DFT results

| Formula | Symmetry | Method | Minimum atomic pair distance r_min [Å] |
|---|---|---|---|
| Sc2AlIn3N6 | C2/m | DFT (LDA) | 2.084 |